Relaxed structures from a DFT study of interstitial Zn at the Ga core of the 30° Shockley partial in GaP (F-43m)

They can include metastable forms and reference structures, such as a clean host or a free molecule. Learned potentials proposed many of the starting structures, and made any amorphous part.

The defect in the perfect supercell (Ga288P288Zn), relaxed in r2SCAN:
577
Lattice="20.0321 -18.8864 0 20.0321 18.8864 0 0 0 15.4207" pbc="T T T"
P 20.034 -16.526 0.003
Ga 22.259 -15.74 0.003
P 15.58 -13.377 0.003
P 22.258 -13.38 0.003
Ga 17.806 -12.592 0.003
Ga 24.484 -12.594 0.003
P 11.129 -10.227 0.003
P 17.804 -10.232 0.003
P 24.482 -10.232 0.003
Ga 13.355 -9.442 0.003
Ga 20.029 -9.446 0.004
Ga 26.708 -9.445 0.002
P 13.354 -7.082 0.003
P 20.023 -7.085 0.005
P 26.699 -7.083 0.006
Ga 8.906 -6.294 0.002
Ga 15.579 -6.296 0.002
Ga 22.244 -6.297 0.008
Ga 28.924 -6.295 0.008
P 8.905 -3.934 0.002
P 15.58 -3.936 0.002
P 22.252 -3.936 0.004
P 35.621 -3.942 0.004
Ga 17.806 -3.15 0.002
Ga 4.455 -3.147 0.003
Ga 11.131 -3.148 0.002
Ga 24.477 -3.147 0.005
Ga 31.157 -3.138 0.008
P 4.454 -0.787 0.003
P 11.131 -0.788 0.002
P 17.808 -0.791 0.002
P 24.483 -0.786 0.003
P 31.158 -0.776 0.006
P 37.842 -0.788 0.003
Ga 0.003 -0.001 0.003
Ga 6.68 -0.001 0.003
Ga 13.357 -0.002 0.002
Ga 20.033 -0.002 0.002
Ga 26.707 0.007 0.005
Ga 33.388 0.002 0.002
P 6.679 2.359 0.003
P 13.357 2.358 0.002
P 20.034 2.358 0.003
P 26.708 2.367 0.004
P 33.388 2.363 0.003
Ga 8.905 3.146 0.003
Ga 15.585 3.141 0.003
Ga 22.259 3.147 0.002
Ga 35.614 3.149 0.003
Ga 28.931 3.162 0.008
P 8.906 5.506 0.003
P 15.586 5.499 0.006
P 22.261 5.508 0.003
P 28.934 5.519 0.005
Ga 11.134 6.291 0.005
Ga 17.81 6.292 0.005
Ga 24.485 6.297 0.003
Ga 31.161 6.3 0.004
P 11.14 8.651 0.004
P 17.812 8.653 0.006
P 24.487 8.657 0.003
Ga 13.383 9.396 0.043
Ga 20.037 9.442 0.005
Ga 26.711 9.446 0.003
P 20.043 11.803 0.006
P 26.713 11.806 0.002
Ga 15.635 12.581 0.043
Ga 22.266 12.591 0.003
P 22.262 14.952 0.003
Ga 17.812 15.736 0.005
P 13.463 11.728 0.171
Ga 18.92 -15.74 1.93
P 18.919 -13.379 1.93
P 25.599 -13.378 1.93
Ga 14.468 -12.59 1.93
Ga 21.145 -12.593 1.93
P 14.467 -10.23 1.93
P 21.143 -10.232 1.93
P 27.826 -10.23 1.928
Ga 10.017 -9.441 1.93
Ga 16.692 -9.444 1.93
Ga 23.369 -9.445 1.93
P 10.017 -7.081 1.93
P 16.689 -7.084 1.931
P 23.363 -7.084 1.931
P 30.056 -7.082 1.928
Ga 12.242 -6.295 1.93
Ga 18.913 -6.297 1.931
Ga 25.587 -6.296 1.931
P 5.568 -3.933 1.93
P 12.242 -3.935 1.93
P 18.917 -3.937 1.93
P 25.594 -3.934 1.929
P 32.276 -3.942 1.928
Ga 34.502 -3.152 1.927
Ga 7.793 -3.147 1.93
Ga 14.468 -3.149 1.929
Ga 21.141 -3.148 1.931
Ga 27.821 -3.147 1.926
P 1.117 -0.786 1.931
P 7.793 -0.787 1.93
P 14.469 -0.79 1.929
P 21.144 -0.788 1.93
P 27.821 -0.785 1.929
P 34.501 -0.79 1.928
Ga 3.342 0.001 1.93
Ga 10.018 -0.002 1.93
Ga 16.696 -0.006 1.929
Ga 23.369 0.001 1.929
Ga 30.045 0.009 1.931
Ga 36.727 -0.002 1.929
P 3.341 2.361 1.93
P 10.018 2.358 1.931
P 16.698 2.353 1.93
P 23.371 2.361 1.93
P 30.046 2.369 1.931
P 36.726 2.359 1.93
Ga 5.567 3.148 1.93
Ga 12.245 3.142 1.931
Ga 18.922 3.144 1.93
Ga 25.595 3.152 1.931
Ga 32.274 3.15 1.93
P 12.248 5.501 1.932
P 18.924 5.504 1.931
P 25.597 5.512 1.931
P 32.274 5.511 1.93
Ga 7.793 6.295 1.929
Ga 14.482 6.266 1.946
Ga 21.149 6.294 1.931
Ga 27.821 6.303 1.932
P 21.151 8.654 1.931
P 27.823 8.662 1.931
Ga 10.022 9.443 1.927
Ga 16.708 9.433 1.94
Ga 23.375 9.444 1.931
P 23.38 11.805 1.93
Ga 18.953 12.589 1.946
Ga 25.603 12.593 1.93
P 18.929 14.95 1.932
Ga 21.152 15.74 1.931
Ga 32.288 -6.305 1.976
P 14.492 8.615 1.96
P 16.741 11.795 1.96
Ga 28.936 -6.296 3.849
Ga 31.162 -3.148 3.849
P 20.034 -16.526 3.857
Ga 22.26 -15.739 3.857
P 15.58 -13.379 3.857
P 22.259 -13.379 3.857
Ga 17.806 -12.592 3.857
Ga 24.485 -12.592 3.857
P 11.129 -10.228 3.858
P 17.805 -10.232 3.857
P 24.484 -10.231 3.857
Ga 13.354 -9.443 3.857
Ga 20.03 -9.445 3.857
Ga 26.711 -9.443 3.855
P 13.352 -7.083 3.857
P 20.026 -7.084 3.857
P 26.708 -7.082 3.855
Ga 8.906 -6.294 3.858
Ga 15.577 -6.296 3.857
Ga 22.25 -6.296 3.856
P 8.905 -3.934 3.858
P 15.579 -3.936 3.857
P 22.255 -3.935 3.857
P 28.934 -3.934 3.853
P 35.618 -3.937 3.855
Ga 17.804 -3.151 3.857
Ga 4.458 -3.146 3.858
Ga 11.13 -3.148 3.858
Ga 24.481 -3.147 3.855
P 4.455 -0.786 3.858
P 11.131 -0.789 3.858
P 17.807 -0.791 3.858
P 24.482 -0.786 3.856
P 31.16 -0.785 3.855
P 37.841 -0.788 3.857
Ga 0.002 -0.001 3.858
Ga 6.681 0.001 3.858
Ga 13.357 -0.005 3.858
Ga 20.032 -0.001 3.857
Ga 26.707 0.002 3.855
Ga 33.387 -0.001 3.855
P 6.68 2.361 3.857
P 13.359 2.354 3.858
P 20.034 2.359 3.858
P 26.708 2.363 3.857
P 33.387 2.361 3.857
Ga 8.906 3.147 3.858
Ga 15.589 3.129 3.862
Ga 22.258 3.148 3.858
Ga 35.613 3.147 3.857
Ga 28.932 3.156 3.856
P 8.906 5.508 3.857
P 15.595 5.484 3.867
P 22.26 5.508 3.859
P 28.934 5.515 3.857
Ga 11.134 6.291 3.857
Ga 17.816 6.286 3.862
Ga 24.484 6.298 3.858
Ga 31.16 6.298 3.857
P 17.822 8.646 3.865
P 11.134 8.652 3.856
P 24.487 8.658 3.859
Ga 13.363 9.431 3.865
Ga 20.044 9.439 3.862
Ga 26.71 9.448 3.858
P 13.37 11.793 3.884
P 20.061 11.8 3.867
P 26.713 11.808 3.858
Ga 15.596 12.588 3.865
Ga 22.278 12.592 3.862
P 22.266 14.952 3.858
Ga 17.812 15.737 3.857
Ga 18.92 -15.74 5.785
P 18.919 -13.379 5.785
P 25.598 -13.378 5.785
Ga 14.468 -12.59 5.784
Ga 21.145 -12.593 5.784
P 14.466 -10.23 5.785
P 21.143 -10.232 5.784
P 27.824 -10.23 5.784
Ga 10.017 -9.44 5.785
Ga 16.692 -9.444 5.784
Ga 23.368 -9.445 5.782
P 10.017 -7.081 5.786
P 16.688 -7.084 5.784
P 23.363 -7.084 5.781
P 30.051 -7.084 5.776
Ga 12.242 -6.295 5.785
Ga 18.911 -6.297 5.782
Ga 25.587 -6.295 5.777
Ga 32.276 -6.297 5.776
P 5.569 -3.933 5.786
P 12.242 -3.935 5.785
P 18.916 -3.937 5.784
P 25.594 -3.934 5.782
P 32.276 -3.936 5.776
Ga 7.794 -3.147 5.786
Ga 14.468 -3.15 5.785
Ga 21.14 -3.148 5.782
Ga 27.821 -3.147 5.782
Ga 34.504 -3.15 5.781
P 1.117 -0.787 5.785
P 7.793 -0.787 5.785
P 14.47 -0.79 5.786
P 21.144 -0.788 5.785
P 27.821 -0.785 5.782
P 34.501 -0.788 5.784
Ga 3.342 0 5.785
Ga 10.019 -0.001 5.785
Ga 16.697 -0.008 5.787
Ga 23.369 0.001 5.783
Ga 30.044 0.009 5.778
Ga 36.727 -0.001 5.785
P 16.7 2.349 5.79
P 3.341 2.361 5.785
P 10.019 2.359 5.785
P 23.371 2.362 5.785
P 30.046 2.369 5.781
P 36.726 2.36 5.785
Ga 5.567 3.147 5.785
Ga 12.246 3.142 5.785
Ga 18.923 3.142 5.788
Ga 25.595 3.152 5.783
Ga 32.274 3.151 5.783
P 12.248 5.501 5.784
P 18.927 5.502 5.79
P 25.597 5.512 5.785
P 32.274 5.511 5.784
Ga 7.793 6.295 5.785
Ga 14.478 6.277 5.786
Ga 21.15 6.293 5.788
Ga 27.82 6.304 5.783
P 14.483 8.635 5.784
P 21.154 8.653 5.79
P 27.823 8.663 5.785
Ga 10.02 9.44 5.781
Ga 16.705 9.435 5.788
Ga 23.377 9.444 5.788
P 16.719 11.798 5.784
P 23.384 11.804 5.79
Ga 18.94 12.589 5.786
Ga 25.605 12.593 5.788
P 18.929 14.95 5.784
Ga 21.153 15.739 5.785
P 13.406 11.768 7.647
P 20.034 -16.526 7.712
Ga 22.259 -15.74 7.712
P 15.58 -13.377 7.712
P 22.258 -13.38 7.712
Ga 17.806 -12.592 7.712
Ga 24.483 -12.594 7.712
P 11.129 -10.227 7.712
P 17.804 -10.232 7.712
P 24.48 -10.233 7.71
Ga 13.355 -9.442 7.712
Ga 20.029 -9.446 7.71
Ga 26.705 -9.446 7.71
P 13.354 -7.082 7.713
P 20.021 -7.085 7.708
P 26.695 -7.084 7.705
Ga 8.907 -6.294 7.714
Ga 15.579 -6.296 7.713
Ga 22.242 -6.297 7.703
Ga 28.919 -6.3 7.689
P 8.906 -3.934 7.713
P 15.58 -3.936 7.713
P 22.251 -3.936 7.709
P 28.934 -3.934 7.709
P 35.624 -3.937 7.706
Ga 17.806 -3.151 7.713
Ga 4.455 -3.147 7.713
Ga 11.131 -3.148 7.713
Ga 24.475 -3.147 7.705
Ga 31.16 -3.13 7.689
P 4.454 -0.787 7.713
P 11.131 -0.788 7.713
P 17.809 -0.792 7.715
P 24.482 -0.786 7.71
P 31.157 -0.772 7.705
P 37.842 -0.787 7.712
Ga 0.003 0 7.712
Ga 6.68 -0.001 7.713
Ga 13.357 -0.003 7.713
Ga 20.033 -0.002 7.714
Ga 26.706 0.008 7.705
Ga 33.388 0.005 7.71
P 6.679 2.359 7.712
P 13.358 2.357 7.714
P 20.035 2.358 7.715
P 26.708 2.368 7.709
P 33.387 2.365 7.71
Ga 8.905 3.145 7.712
Ga 15.585 3.139 7.715
Ga 22.26 3.147 7.714
Ga 35.614 3.149 7.712
Ga 28.93 3.164 7.704
P 8.905 5.506 7.712
P 15.588 5.497 7.715
P 22.262 5.507 7.716
P 28.933 5.521 7.709
Ga 11.134 6.286 7.711
Ga 17.812 6.29 7.716
Ga 24.486 6.297 7.714
Ga 31.161 6.3 7.711
P 11.135 8.646 7.706
P 17.814 8.651 7.717
P 24.488 8.657 7.715
Ga 13.369 9.409 7.706
Ga 20.039 9.441 7.716
Ga 26.712 9.446 7.714
P 20.046 11.802 7.715
P 26.715 11.806 7.715
Ga 15.618 12.59 7.706
Ga 22.268 12.591 7.715
P 22.263 14.952 7.714
Ga 17.817 15.738 7.71
Ga 32.326 -6.333 9.533
Ga 18.922 -15.738 9.64
P 18.919 -13.378 9.64
P 25.594 -13.383 9.64
Ga 14.469 -12.587 9.639
Ga 21.144 -12.594 9.639
P 14.468 -10.228 9.64
P 21.14 -10.233 9.639
P 27.814 -10.24 9.638
Ga 10.018 -9.441 9.641
Ga 16.693 -9.443 9.64
Ga 23.364 -9.448 9.637
P 10.018 -7.081 9.641
P 16.691 -7.083 9.64
P 23.344 -7.087 9.631
P 30.027 -7.104 9.607
Ga 12.243 -6.295 9.641
Ga 18.916 -6.297 9.639
Ga 25.558 -6.295 9.616
P 5.567 -3.934 9.641
P 12.243 -3.935 9.641
P 18.918 -3.938 9.64
P 25.583 -3.935 9.633
P 32.287 -3.907 9.607
Ga 7.793 -3.147 9.641
Ga 14.469 -3.149 9.641
Ga 21.142 -3.149 9.639
Ga 27.801 -3.132 9.624
Ga 34.515 -3.134 9.626
P 1.115 -0.788 9.64
P 7.792 -0.787 9.64
P 14.47 -0.789 9.641
P 21.146 -0.789 9.641
P 27.818 -0.773 9.633
P 34.505 -0.775 9.638
Ga 3.341 -0.002 9.64
Ga 10.018 -0.001 9.64
Ga 16.696 -0.004 9.642
Ga 23.371 0 9.639
Ga 30.035 0.037 9.616
Ga 36.732 0.005 9.64
P 3.339 2.358 9.64
P 10.018 2.359 9.64
P 16.697 2.356 9.643
P 23.373 2.36 9.641
P 30.043 2.388 9.631
P 36.729 2.365 9.64
Ga 5.565 3.143 9.64
Ga 12.244 3.144 9.641
Ga 18.922 3.145 9.642
Ga 25.597 3.151 9.639
Ga 32.276 3.157 9.637
P 12.245 5.504 9.641
P 18.923 5.506 9.644
P 25.598 5.511 9.641
P 32.275 5.515 9.639
Ga 7.788 6.287 9.64
Ga 14.474 6.284 9.641
Ga 21.148 6.294 9.643
Ga 27.822 6.301 9.64
P 14.476 8.642 9.641
P 21.149 8.655 9.644
P 27.824 8.66 9.641
Ga 10.009 9.424 9.626
Ga 16.699 9.44 9.643
Ga 23.374 9.444 9.642
P 16.71 11.801 9.641
P 23.377 11.804 9.643
Ga 18.932 12.59 9.64
Ga 25.601 12.593 9.642
P 18.924 14.951 9.641
Ga 21.149 15.738 9.641
P 20.032 -16.528 11.568
Ga 22.257 -15.744 11.568
P 15.584 -13.37 11.568
P 22.252 -13.385 11.568
Ga 17.809 -12.588 11.568
Ga 24.476 -12.604 11.568
P 11.13 -10.227 11.568
P 17.806 -10.229 11.568
P 24.467 -10.246 11.567
Ga 26.691 -9.475 11.568
Ga 13.356 -9.442 11.568
Ga 20.031 -9.444 11.568
P 13.355 -7.082 11.568
P 20.026 -7.084 11.568
P 26.605 -7.116 11.561
Ga 8.906 -6.294 11.568
Ga 15.58 -6.296 11.568
Ga 22.249 -6.296 11.567
Ga 28.799 -6.336 11.552
P 8.905 -3.934 11.568
P 15.581 -3.936 11.568
P 22.254 -3.936 11.567
P 28.9 -3.91 11.56
P 35.613 -3.933 11.562
Ga 17.806 -3.15 11.568
Ga 4.454 -3.147 11.569
Ga 11.131 -3.148 11.568
Ga 24.478 -3.148 11.566
Ga 31.155 -3.006 11.552
P 4.454 -0.787 11.568
P 11.131 -0.788 11.568
P 17.809 -0.791 11.569
P 24.485 -0.787 11.567
P 37.841 -0.788 11.568
P 31.158 -0.677 11.561
Ga 0.002 -0.002 11.568
Ga 6.679 -0.001 11.568
Ga 13.357 -0.002 11.568
Ga 20.034 -0.002 11.568
Ga 26.708 0.006 11.566
Ga 33.41 0.028 11.568
P 6.679 2.359 11.568
P 13.357 2.358 11.569
P 20.035 2.358 11.569
P 26.709 2.366 11.567
P 33.395 2.382 11.567
Ga 8.905 3.145 11.568
Ga 15.584 3.143 11.57
Ga 22.26 3.147 11.569
Ga 28.933 3.158 11.568
Ga 35.621 3.159 11.568
P 8.904 5.505 11.568
P 15.585 5.503 11.571
P 22.261 5.508 11.57
P 28.935 5.517 11.568
Ga 11.131 6.294 11.568
Ga 17.809 6.294 11.571
Ga 24.485 6.297 11.569
Ga 31.162 6.299 11.568
P 11.128 8.655 11.562
P 17.809 8.655 11.572
P 24.487 8.657 11.569
Ga 13.362 9.427 11.568
Ga 20.035 9.442 11.571
Ga 26.711 9.446 11.569
P 13.389 11.78 11.571
P 20.039 11.803 11.572
P 26.713 11.806 11.569
Ga 15.598 12.589 11.568
Ga 22.263 12.591 11.57
P 22.261 14.951 11.569
Ga 17.808 15.737 11.568
Ga 31.287 -5.598 11.803
Ga 18.922 -15.738 13.496
P 18.919 -13.378 13.496
P 25.593 -13.384 13.496
Ga 14.469 -12.588 13.496
Ga 21.144 -12.593 13.496
P 14.468 -10.228 13.496
P 21.141 -10.233 13.496
P 27.817 -10.241 13.495
Ga 10.017 -9.441 13.496
Ga 16.693 -9.443 13.496
Ga 23.365 -9.448 13.498
P 10.018 -7.081 13.496
P 16.691 -7.083 13.496
P 23.349 -7.087 13.501
P 30.03 -7.106 13.518
Ga 12.243 -6.295 13.495
Ga 18.916 -6.297 13.496
Ga 25.566 -6.295 13.514
P 5.567 -3.934 13.496
P 12.243 -3.935 13.495
P 18.918 -3.937 13.495
P 25.585 -3.936 13.497
P 32.29 -3.909 13.518
Ga 7.793 -3.147 13.496
Ga 14.469 -3.149 13.495
Ga 21.143 -3.149 13.496
Ga 27.803 -3.134 13.498
Ga 34.513 -3.139 13.497
P 1.115 -0.788 13.496
P 7.792 -0.787 13.496
P 14.469 -0.789 13.495
P 21.146 -0.788 13.495
P 27.819 -0.775 13.497
P 34.508 -0.778 13.495
Ga 3.34 -0.002 13.496
Ga 10.018 -0.001 13.496
Ga 16.696 -0.004 13.496
Ga 23.371 0 13.495
Ga 30.038 0.03 13.514
Ga 36.732 0.006 13.496
P 3.339 2.358 13.496
P 10.018 2.359 13.496
P 16.697 2.356 13.496
P 23.372 2.36 13.496
P 30.045 2.383 13.501
P 36.729 2.366 13.496
Ga 5.564 3.143 13.496
Ga 12.244 3.146 13.496
Ga 18.922 3.146 13.496
Ga 25.596 3.151 13.496
Ga 32.276 3.156 13.498
P 12.245 5.506 13.496
P 18.922 5.506 13.497
P 25.598 5.511 13.496
P 32.275 5.515 13.496
Ga 7.787 6.287 13.495
Ga 14.472 6.29 13.5
Ga 21.147 6.295 13.497
Ga 27.822 6.301 13.496
P 14.471 8.649 13.505
P 21.149 8.655 13.498
P 27.824 8.66 13.496
Ga 10.013 9.428 13.496
Ga 16.696 9.442 13.5
Ga 23.373 9.444 13.497
P 16.702 11.803 13.505
P 23.377 11.804 13.496
Ga 18.926 12.589 13.5
Ga 25.601 12.593 13.496
P 18.922 14.95 13.496
Ga 21.147 15.738 13.496
Zn 32.443 -6.414 13.769
P 28.931 -3.932 15.417
